Within MACE-MPA-0 (machine-learned potential), a neutral Cu vacancy in PdCu2 (I4/mmm) (27-atom cell, Pd-rich) is found to have an E$_{form}$ of 0.9 eV. Within HSE, neutral antisite Al on the S sublattice ($\mathrm{Al_{S}}$) in Zr$_{3}$AlS (Cmcm) (30-atom cell, chemical potentials of the pure elements) (remark: doubtful: it includes the strain energy of another functional's geometry) is found to have an E$_{form}$ of 5.0 eV. Within r²SCAN, a neutral vacancy on the Sr sublattice ($\mathrm{V_{Sr}}$) in Sr$_{2}$In$_{3}$ (Fdd2) (indium-rich, 30 atoms/cell) is found to have an E$_{form}$ of 1.2 eV. A neutral Sc vacancy in Sc2TiZnN (P4/mmm) (30-atom cell, from the pure elements) was studied in GGA-PBEsol, where its E$_{form}$ equals 3.4 eV. A neutral interstitial H atom ($\mathrm{H_{i}}$) in Pb$_{3}$Zn$_{2}$S$_{5}$ (C2/m) (30-atom cell, chemical potentials of the pure elements) was studied in r²SCAN, where its E$_{form}$ equals 1.0 eV. A neutral Ga vacancy in La5GaAl2 (I4/mcm) (32-atom cell, from the pure elements) was studied in r2SCAN+SOC (remark: doubtful: it includes the strain energy of another functional's geometry), where its E$_{form}$ equals 2.0 eV. Within r²SCAN, neutral antisite Rh on the Hf sublattice ($\mathrm{Rh_{Hf}}$) in Hf$_{3}$Rh$_{2}$In$_{3}$ (P31m) (48-atom cell, chemical potentials of the pure elements) is found to have an E$_{form}$ of 1.4 eV. A neutral Cl-on-Se antisite in a sheet of ScSeCl (36-atom cell, from the pure elements) was studied in GGA-PBEsol, where its E$_{form}$ equals -0.3 eV. Within GGA-PBEsol, a neutral Ar interstitial in Ag2HgBr4 (I-42m) (35-atom cell, from the pure elements) is found to have an E$_{form}$ of 0.7 eV. Within HSE, a neutral vacancy on the Zn sublattice ($\mathrm{V_{Zn}}$) (site 1 of 2) in Zr$_{4}$Zn$_{3}$Al (P4/mmm) (32-atom cell, chemical potentials of the pure elements) (remark: doubtful: it includes the strain energy of another functional's geometry) is found to have an E$_{form}$ of 2.1 eV. A neutral vacancy on the Pd sublattice ($\mathrm{V_{Pd}}$) in Cs$_{2}$PdH$_{2}$ (I4/mmm) (25-atom cell, chemical potentials of the pure elements) was studied in GGA-PBEsol, where its E$_{form}$ equals 0.9 eV. A neutral vacancy on the Si sublattice ($\mathrm{V_{Si}}$) in SrCoSi (P4/nmm) (24-atom cell, chemical potentials of the pure elements) was studied in HSE (remark: doubtful: it includes the strain energy of another functional's geometry), where its E$_{form}$ equals 3.6 eV. Within PET-OMat-S (machine-learned potential), a neutral vacancy on the Hg sublattice (next to 2 S and 2 Se) in Hg3SSeTe (Imm2) (supercell size: 30 atoms, reference: pure elements) is found to have an E$_{form}$ of 1.6 eV. A neutral vacancy on the Ga sublattice ($\mathrm{V_{Ga}}$) in Pt$_{2}$CuGa (P4/mmm) (32-atom cell, chemical potentials of the pure elements) was studied in r²SCAN, where its E$_{form}$ equals 2.4 eV. Neutral antisite Sc on the Ag sublattice ($\mathrm{Sc_{Ag}}$) in Sc$_{2}$Pd$_{2}$Ag (P4/mbm) (30-atom cell, chemical potentials of the pure elements) was studied in r2SCAN+SOC (remark: doubtful: it includes the strain energy of another functional's geometry), where its E$_{form}$ equals -0.4 eV. A neutral vacancy on the Sb sublattice ($\mathrm{V_{Sb}}$) in B$_{3}$PAsSb (Cm) (36-atom cell, chemical potentials of the pure elements) was studied in PET-OMat-S (machine-learned potential) (remark: doubtful: this method may have relaxed the cell to another structure than the given one), where its E$_{form}$ equals 4.0 eV. Within LDA, a neutral Te vacancy (site 1 of 4) in Ge3STe2 (P1) (48-atom cell, from the pure elements) (remark: doubtful: it includes the strain energy of another functional's geometry) is found to have an E$_{form}$ of 1.5 eV. Within GGA-PBEsol, a neutral Cu interstitial in Ga6As5Sb (Pm) (48-atom cell, from the pure elements) (remark: doubtful) is found to have an E$_{form}$ of 1.5 eV. Within HSE, a neutral Pd interstitial in PdNi3Se6 (R3) (30-atom cell, from the pure elements) (remark: doubtful: it includes the strain energy of another functional's geometry) is found to have an E$_{form}$ of -0.2 eV. A neutral vacancy on the As sublattice ($\mathrm{V_{As}}$) (site 2 of 2) in Sn$_{4}$As$_{3}$S (Cmmm) (32-atom cell, chemical potentials of the pure elements) was studied in HSE (remark: doubtful: it includes the strain energy of another functional's geometry), where its E$_{form}$ equals 0.6 eV. Neutral antisite Ca on the Si sublattice ($\mathrm{Ca_{Si}}$) in CaCu$_{6}$Si$_{2}$ (P4/mmm) (36-atom cell, chemical potentials of the pure elements) was studied in HSE (remark: doubtful: it includes the strain energy of another functional's geometry), where its E$_{form}$ equals 3.4 eV. A neutral vacancy on the Te sublattice ($\mathrm{V_{Te}}$) (next to 1 Hf and 2 Nb) in a sheet of Hf$_{2}$NbTe$_{6}$ (27-atom cell, chemical potentials of the pure elements) was studied in LDA (remark: doubtful: it includes the strain energy of another functional's geometry), where its E$_{form}$ equals 1.7 eV. A neutral P interstitial in Y2ZrP3 (I4/mmm) (30-atom cell, from the pure elements) was studied in HSE (remark: doubtful: it includes the strain energy of another functional's geometry), where its E$_{form}$ equals 1.5 eV. Neutral antisite Se on the Te sublattice ($\mathrm{Se_{Te}}$) (site 2 of 2) in Pb$_{7}$S$_{2}$Se$_{2}$Te$_{3}$ (P$\bar{1}$) (28-atom cell, chemical potentials of the pure elements) was studied in GGA-PBEsol, where its E$_{form}$ equals -0.3 eV. A neutral vacancy on the Ag sublattice ($\mathrm{V_{Ag}}$) (next to 9 Ag and 3 Cu) in Ag$_{4}$Cu$_{3}$ (R$\bar{3}$m) (silver-rich, 28 atoms/cell) was studied in TM (remark: doubtful: it includes the strain energy of another functional's geometry), where its E$_{form}$ equals 1.2 eV. Within GGA-PBEsol, a neutral vacancy on the Na sublattice ($\mathrm{V_{Na}}$) in ordered K$_{0.5}$Na$_{0.5}$TaO$_{3}$ (Amm2) (40-atom cell, chemical potentials of the pure elements) is found to have an E$_{form}$ of 4.1 eV. A neutral interstitial C atom ($\mathrm{C_{i}}$) in Sr$_{2}$NiCuAs$_{2}$ (P$\bar{6}$m2) (24-atom cell, chemical potentials of the pure elements) was studied in MACE-MPA-0 (machine-learned potential), where its E$_{form}$ equals 2.6 eV. A neutral interstitial H atom ($\mathrm{H_{i}}$) in Sc$_{2}$Se (P$\bar{3}$m1) (27-atom cell, chemical potentials of the pure elements) was studied in MACE-MPA-0 (machine-learned potential), where its E$_{form}$ equals -1.1 eV. A neutral vacancy on the Mn sublattice ($\mathrm{V_{Mn}}$) in Mg$_{2}$MnSe$_{3}$ (Cm) (30-atom cell, chemical potentials of the pure elements) was studied in r²SCAN (remark: not the ground state; doubtful: two programs disagree under PBEsol), where its E$_{form}$ equals 4.0 eV. A neutral N vacancy (site 2 of 4) in Ga3AlN2Sb2 (P1) (32-atom cell, from the pure elements) was studied in BLYP (remark: doubtful: it includes the strain energy of another functional's geometry), where its E$_{form}$ equals 1.3 eV. A neutral vacancy on the Sb sublattice ($\mathrm{V_{Sb}}$) in YZnSbO (P4/nmm) (32-atom cell, chemical potentials of the pure elements) was studied in r²SCAN, where its E$_{form}$ equals 1.5 eV. Within r²SCAN, a neutral Al-on-Nb antisite in NbWAlC (P-3m1) (32-atom cell, from the pure elements) is found to have an E$_{form}$ of 1.6 eV.